Calculated properties

Within DFT-r2SCAN, LiNbO2 (space group P63/mmc) (-3% uniaxial deformation along [11-20]) is found to have a calculated lowest direct band-gap energy E_dir of 1.656 eV.